At the r²SCAN level, HfTiTa$_{14}$ (Cmmm, orthorhombic) shows a 5d orbital population per Hf atom (occupied states) of 3.2, a centroid of the occupied Hf 5d PDOS (E$_F$ = 0) of -1.68 eV, a 3d orbital population per Ti atom (occupied states) of 2.8, a centroid of the occupied Ti 3d PDOS (E$_F$ = 0) of -1.17 eV, a 5d orbital population per Ta atom (occupied states) of 4.0 and a centroid of the occupied Ta 5d PDOS (E$_F$ = 0) of -1.67 eV.
According to r2SCAN+U, La$_2$NiGeO$_6$ (P2$_1$/c, monoclinic) has a 4s orbital population per Ge atom (occupied states) of 0.6, a DOS-weighted average of E − E$_{VBM}$ over occupied Ge 4s states of -7.71 eV, a 4p orbital population per Ge atom (occupied states) of 0.9, a DOS-weighted average of E − E$_{VBM}$ over occupied Ge 4p states of -4.77 eV, a 2p orbital population per O atom (occupied states) of 4.9 and a DOS-weighted average of E − E$_{VBM}$ over occupied O 2p states of -2.43 eV.
According to r²SCAN, K$_3$AgF$_7$ (Cm, monoclinic) has a 3p orbital population per K atom (occupied states) of 6.0, a DOS-weighted average of E − E$_{VBM}$ over occupied K 3p states of -10.36 eV, a 4d orbital population per Ag atom (occupied states) of 8.6, a DOS-weighted average of E − E$_{VBM}$ over occupied Ag 4d states of -4.97 eV, a 2p orbital population per F atom (occupied states) of 5.6 and a DOS-weighted average of E − E$_{VBM}$ over occupied F 2p states of -2.20 eV.
According to r²SCAN, Y5Co2In4 (Pbam) has a 4d orbital population per Y atom (occupied states) of 2.1, a centroid of the occupied Y 4d PDOS (E$_F$ = 0) of -1.85 eV, a 3d orbital population per Co atom (occupied states) of 7.8, a centroid of the occupied Co 3d PDOS (E$_F$ = 0) of -1.86 eV, a 5s orbital population per In atom (occupied states) of 1.1 and a centroid of the occupied In 5s PDOS (E$_F$ = 0) of -5.79 eV.
At the r²SCAN level, Pd$_{15}$Sn$_4$Te (P4/mmm, tetragonal) shows a 4d orbital population per Pd atom (occupied states) of 9.4, a centroid of the occupied Pd 4d PDOS (E$_F$ = 0) of -2.94 eV, a 5s orbital population per Sn atom (occupied states) of 1.4, a centroid of the occupied Sn 5s PDOS (E$_F$ = 0) of -7.83 eV, a 5p orbital population per Sn atom (occupied states) of 2.4 and a centroid of the occupied Sn 5p PDOS (E$_F$ = 0) of -4.48 eV.
At the r²SCAN level, Y3Au5Al6 (Pmmn) shows a 4d orbital population per Y atom (occupied states) of 2.2, a centroid of the occupied Y 4d PDOS (E$_F$ = 0) of -2.70 eV, a 5d orbital population per Au atom (occupied states) of 9.5, a centroid of the occupied Au 5d PDOS (E$_F$ = 0) of -5.74 eV, a 3p orbital population per Al atom (occupied states) of 2.4 and a centroid of the occupied Al 3p PDOS (E$_F$ = 0) of -3.56 eV.
At the r2SCAN+rVV10 level, C$_{10}$H$_{12}$Cl$_2$CuN$_4$O$_2$ (P$\bar{1}$, triclinic) shows a 3d orbital population per Cu atom (occupied states) of 9.3, a DOS-weighted average of E − E$_{VBM}$ over occupied Cu 3d states of -2.20 eV, a 2p orbital population per C atom (occupied states) of 2.5, a DOS-weighted average of E − E$_{VBM}$ over occupied C 2p states of -5.77 eV, a 2p orbital population per O atom (occupied states) of 4.1 and a DOS-weighted average of E − E$_{VBM}$ over occupied O 2p states of -4.97 eV.
At the r²SCAN level, Sc$_5$Ge$_2$As (I4/mcm, tetragonal) shows a 4s orbital population per As atom (occupied states) of 1.6, a centroid of the occupied As 4s PDOS (E$_F$ = 0) of -11.51 eV, a 4p orbital population per As atom (occupied states) of 4.1 and a centroid of the occupied As 4p PDOS (E$_F$ = 0) of -3.56 eV.
According to r2SCAN+U, Ac$_2$NpO$_6$ (Pnnm, orthorhombic) has a 5f orbital population per Np atom (occupied states) of 3.6, a DOS-weighted average of E − E$_{VBM}$ over occupied Np 5f states of -1.20 eV, a 2p orbital population per O atom (occupied states) of 4.6 and a DOS-weighted average of E − E$_{VBM}$ over occupied O 2p states of -1.79 eV.
According to r²SCAN, La$_2$CoPd$_3$As$_4$ (P$\bar{4}$m2, tetragonal) has a 5d orbital population per La atom (occupied states) of 2.1, a centroid of the occupied La 5d PDOS (E$_F$ = 0) of -2.83 eV, a 4f orbital population per La atom (occupied states) of 0.2, a centroid of the occupied La 4f PDOS (E$_F$ = 0) of -1.89 eV, a 3d orbital population per Co atom (occupied states) of 7.7 and a centroid of the occupied Co 3d PDOS (E$_F$ = 0) of -2.30 eV.
At the r²SCAN level, Ti8MnSn2 (Immm) shows a 5p orbital population per Sn atom (occupied states) of 3.4 and a centroid of the occupied Sn 5p PDOS (E$_F$ = 0) of -3.20 eV.
According to r²SCAN, Cs$_2$Nb$_3$O$_5$F$_7$ (C2/c, monoclinic) has a 5p orbital population per Cs atom (occupied states) of 6.0, a DOS-weighted average of E − E$_{VBM}$ over occupied Cs 5p states of -5.55 eV, a 4d orbital population per Nb atom (occupied states) of 2.4, a DOS-weighted average of E − E$_{VBM}$ over occupied Nb 4d states of -3.68 eV, a 2p orbital population per O atom (occupied states) of 4.8 and a DOS-weighted average of E − E$_{VBM}$ over occupied O 2p states of -1.94 eV.
According to r²SCAN, NdRu2Ge2 (I4/mmm) has a 4p orbital population per Ge atom (occupied states) of 2.7 and a centroid of the occupied Ge 4p PDOS (E$_F$ = 0) of -3.39 eV.
At the r²SCAN level, LaCo$_2$Zn$_9$ (I4$_1$/amd, tetragonal) shows a 3d orbital population per Zn atom (occupied states) of 10 and a centroid of the occupied Zn 3d PDOS (E$_F$ = 0) of -7.47 eV.
At the r²SCAN level, Mg2In (P-1) shows a 5s orbital population per In atom (occupied states) of 1.6, a centroid of the occupied In 5s PDOS (E$_F$ = 0) of -5.54 eV, a 5p orbital population per In atom (occupied states) of 3.2 and a centroid of the occupied In 5p PDOS (E$_F$ = 0) of -2.74 eV.
According to r²SCAN, EuMn$_4$Al$_8$ (I4/mmm, tetragonal) has a 5d orbital population per Eu atom (occupied states) of 2.4, a centroid of the occupied Eu 5d PDOS (E$_F$ = 0) of -2.59 eV, a 4f orbital population per Eu atom (occupied states) of 6.7, a centroid of the occupied Eu 4f PDOS (E$_F$ = 0) of -0.46 eV, a 3d orbital population per Mn atom (occupied states) of 5.8 and a centroid of the occupied Mn 3d PDOS (E$_F$ = 0) of -2.37 eV.